Simulation summary

1. SrGa2O4 (P21/c): DFT-r2SCAN formation energy -2.46 eV per atom